Computed values

Formula; Symmetry; Method; Remark; Result
RuRhAu₂; F222, orthorhombic; WC; -; "density of states within about 0.4 eV of the Fermi level 1.372 states/eV per atom; energy of mixing from RhAu and RuAu in the I41/amd structure 25.92 meV/atom"
Mo₂RuRh₃Si₂; I4mm, tetragonal; r2SCAN; -; "density of states within about 0.4 eV of the Fermi level 0.472 states/eV per atom; highest zone-centre vibration of the computed cell 391.7 cm⁻¹"
CaAg2Ge2; Fmmm; PBEsol; -; density of states within about 0.4 eV of the Fermi level 0.312 states/eV per atom
InNiO2; C2/m; r2SCAN+rVV10; -; "density of states within about 0.4 eV of the Fermi level 0.424 states/eV per atom; spin polarisation near the Fermi level 93.84 %; largest spin moment on one atom 1.031 μB"
Mn₂C; I4/mcm, tetragonal; PBEsol; -; "density of states within about 0.4 eV of the Fermi level 1.066 states/eV per atom; spin polarisation near the Fermi level 0.04 %; largest spin moment on one atom 0.272 μB"
Hf4Ta3WSi4; I-42m; r2SCAN; -; "density of states within about 0.4 eV of the Fermi level 0.318 states/eV per atom; highest zone-centre vibration of the computed cell 373.7 cm⁻¹"
VPtSi; Pnma; MGGAC; not the ground state; "density of states within about 0.4 eV of the Fermi level 0.530 states/eV per atom; spin polarisation near the Fermi level 17.51 %; largest spin moment on one atom 1.334 μB"
Pd₆Pt₂Ag; Immm, orthorhombic; HSE12s; -; "density of states within about 0.4 eV of the Fermi level 0.845 states/eV per atom; energy of mixing from Pt8Ag and Pd8Ag in the I4/mmm structure -11.52 meV/atom"
Ta₂Ni₄Al₃Ge₃; I4/mmm, tetragonal; HSE06; -; "density of states within about 0.4 eV of the Fermi level 0.198 states/eV per atom; energy of mixing from TaNi2Al3 and TaNi2Ge3 in the P4/mmm structure -59.67 meV/atom"
La₂InGa₃Al₄; Amm2, orthorhombic; PBEsol; -; "density of states within about 0.4 eV of the Fermi level 0.458 states/eV per atom; highest zone-centre vibration of the computed cell 293.4 cm⁻¹; energy of mixing from LaGa2Al2 and LaIn2Al2 in the I4/mmm structure 7.195 meV/atom"
Sr₃CaRu₄P₄; I4mm, tetragonal; r2SCAN+SOC; -; density of states within about 0.4 eV of the Fermi level 0.508 states/eV per atom
Ge4S5Te3; P3m1; MVS; -; density of states within about 0.4 eV of the Fermi level 0.357 states/eV per atom